Computed values

| Formula | Method | Average linear thermal expansivity at room temperature [10⁻⁶/K] | Mean CLTE, 300 K to 1000 K [10⁻⁶/K] | Coefficient of thermal expansion at room temperature in the full quasiharmonic approximation [10⁻⁶/K] | Electronic component α_e of the coefficient of thermal expansion [10⁻⁶/K] | Gruneisen constant at room temperature | Isochoric temperature derivative of pressure at room temperature [MPa/K] |
|---|---|---|---|---|---|---|---|
| skutterudite SrRu4Sb12 | r²SCAN | 9.1 | 9.6 | 9.6 | 0.2 | 1.61 | 2.7 |